DFT results

rVV10 gives Mo-site Bi in trigonal MoTiW2S8 (#156) (substituted fraction x = 1/4) a substitution energy of 5.83 eV.
r²SCAN+rVV10 gives Cl substituting for Se (next to 6 Pb) in PbSnSe2 (R-3m) (1 in 16) a substitution energy of -0.24 eV.
PET-OMAD-S (machine-learned potential) predicts that Rh-site Pt (next to 11 Nb and 3 Rh) in orthorhombic Rh3Nb13 (#38) (substituted fraction x = 1/6) has a substitution energy of -0.45 eV.
r²SCAN+SOC gives Nb-site In in orthorhombic Pt2Nb (#71) (substituted fraction x = 1/9) (remark: doubtful: it includes the strain energy of another functional's geometry) a substitution energy of 1.76 eV.
rVV10 gives Te-site As (next to 2 Mo and 1 W) in triclinic Mo3WSe5Te3 (#1) (substituted fraction x = 1/6) (remark: doubtful: it relaxed to a cell whose proportions differ from the given one's by over 8%) a substitution energy of 0.51 eV.
PBEsol gives Fe-site Ru (site 2 of 2) in 6H-FeBaO3 (substituted fraction x = 1/6) (remark: doubtful) a substitution energy of 0.88 eV.
MACE-MPA-0 (machine-learned potential) predicts that vanadium-site Cr in hexagonal V2CS (#194) (substituted fraction x = 1/16) has a substitution energy of 0.95 eV.
r²SCAN+rVV10 predicts that W-site Re (next to 3 Mo, 4 Ta and 7 W) in rhombohedral MoW4Ta2 (#166) (substituted fraction x = 1/16) (remark: doubtful: it includes the strain energy of another functional's geometry) has a substitution energy of -0.48 eV.
r2SCAN predicts that Ni substituting for Al in delafossite AgAlO2 (R-3m) (1 in 7) has a substitution energy of 5.78 eV.
PET-OMat-S (machine-learned potential) gives Hf-site Ir in hexagonal Hf2S (#194) (substituted fraction x = 1/16) a substitution energy of 0.46 eV.
r2SCAN gives Pd-site Au (site 2 of 3) in orthorhombic Sn3InPd4Ba2 (#21) (substituted fraction x = 1/12) a substitution energy of 0.29 eV.
r²SCAN+rVV10 gives Ni-site Co (12-fold site) in tetragonal InNi5P (#123) (substituted fraction x = 1/20) a substitution energy of 0.91 eV.
PET-MAD-S 1.6 (machine-learned potential) predicts that Sc substituting for Zr in HfZrTiPd4As4 (Pm) (1 in 4) has a substitution energy of -0.45 eV.
PBEsol gives Al-site Mg (next to 4 N) in hexagonal Al3N2As (#186) (substituted fraction x = 1/24) a substitution energy of -0.86 eV.
SevenNet-l3i5 (machine-learned potential) predicts that O-site Cl (6-fold site) in tetragonal K3NO3 (#108) (substituted fraction x = 1/12) has a substitution energy of -1.60 eV.
PBEsol predicts that S-site P in cubic Bi2Rh3S2 (#199) (substituted fraction x = 1/8) has a substitution energy of 0.37 eV.
r2SCAN gives P-site S (site 1 of 2) in trigonal Al3P2Sb (#156) (substituted fraction x = 1/18) (remark: doubtful) a substitution energy of 0.36 eV.
SOGGA predicts that Ac substituting for Ba in Ba2LaTaO6 (R-3) (1 in 8) has a substitution energy of 0.58 eV.
HSE06 predicts that Te-site Cl (site 3 of 8) in monoclinic Cd7MgTe8 (#8) (substituted fraction x = 1/24) (remark: doubtful: it includes the strain energy of another functional's geometry) has a substitution energy of 0.75 eV.
HSE06 predicts that vanadium-site Hf in L12 Co3V (substituted fraction x = 1/8) (remark: doubtful: it includes the strain energy of another functional's geometry) has a substitution energy of -0.28 eV.
rMS-RPBEl gives Ni substituting for Zn in Zn2Al7 (P-31m) (1 in 6) (remark: doubtful: it includes the strain energy of another functional's geometry) a substitution energy of -0.83 eV.
PBEsol gives Ca-site Na in tetragonal YCaSe2 (#123) (substituted fraction x = 1/8) a substitution energy of 0.92 eV.
PET-OMat-S (machine-learned potential) predicts that Li-site Re in hexagonal NbLiO2 (#194) (substituted fraction x = 1/8) has a substitution energy of 8.30 eV.
MACE-MPA-0 (machine-learned potential) predicts that Al substituting for B (site 1 of 3) in NbVMo2B4 (Amm2) (1 in 12) has a substitution energy of 2.51 eV.
rMS-RPBEl gives Ta-site Sr in hexagonal Ta2N (#162) (substituted fraction x = 1/18) (remark: doubtful: it includes the strain energy of another functional's geometry) a substitution energy of 3.81 eV.
HSE06 predicts that Zr-site Bi in tetragonal ZrS (#109) (substituted fraction x = 1/18) (remark: doubtful: it includes the strain energy of another functional's geometry) has a substitution energy of 5.10 eV.
HSE06+D3(BJ) predicts that S-site Se (site 2 of 2) in monoclinic Al2S2ClBr (#8) (substituted fraction x = 1/12) has a substitution energy of 0.57 eV.
BEEF-vdW predicts that Sb-site Bi (site 3 of 3) in tetragonal CuPd3Sr2Sb4 (#115) (substituted fraction x = 1/16) (remark: doubtful: it includes the strain energy of another functional's geometry) has a substitution energy of 0.52 eV.
rVV10 predicts that Ta-site Nb in tetragonal TaHfSe (#129) (substituted fraction x = 1/8) has a substitution energy of -0.10 eV.
r2SCAN predicts that Al-site Pb in monoclinic AlGa2In3As6 (#6) (substituted fraction x = 1/4) (remark: doubtful) has a substitution energy of 1.78 eV.
HSE06 predicts that Zn-site Mg in monoclinic ZnLaC (#12) (substituted fraction x = 1/8) (remark: doubtful: it includes the strain energy of another functional's geometry) has a substitution energy of 0.58 eV.
HSE06 predicts that Sn-site Fe in rock-salt SnSe (substituted fraction x = 1/16) (remark: doubtful: it includes the strain energy of another functional's geometry) has a substitution energy of 0.40 eV.